Compound & Symmetry & Functional & Remark & Alloy formation enthalpy from the I4/m parent compounds Rb$_{2}$TeBr$_{6}$ and Rb$_{2}$TeCl$_{6}$ [meV per atom] \\
\hline
Rb$_{2}$TeBr$_{5}$Cl & I4, no. 79 & r²SCAN+D3(BJ)-ATM & doubtful: it includes the strain energy of another functional's geometry & 3.857 \\